* ZnCdIn4O8 [F-43m]: PBE density 6.525 g/cm³, mean distance to the nearest neighbour 2.158 Å, lattice constant a 9.201 Å, mean distance from Zn to its 4 nearest neighbours 2.099 Å, mean distance from Cd to its 4 nearest neighbours 2.198 Å
* Ti3ZrS8 [Cmmm]: PBE density 3.283 g/cm³, mean distance to the nearest neighbour 2.391 Å, lattice constant a 8.432 Å, lattice constant b 8.433 Å, lattice constant c 6.990 Å, mean distance from S to its 3 nearest neighbours 2.460 Å
* HfZrGeSiO8 [I-4]: PBE density 6.654 g/cm³, mean distance to the nearest neighbour 1.800 Å, lattice constant a 4.837 Å, lattice constant c 10.63 Å, mean distance from Hf to its 8 nearest neighbours 2.221 Å, mean distance from Zr to its 8 nearest neighbours 2.219 Å
* ZnMgSiS4 [Imma]: r2SCAN density 3.105 g/cm³, mean distance to the nearest neighbour 2.349 Å, lattice constant a 7.113 Å, lattice constant b 7.194 Å, lattice constant c 10.29 Å, mean distance from Si to its 6 nearest neighbours 2.355 Å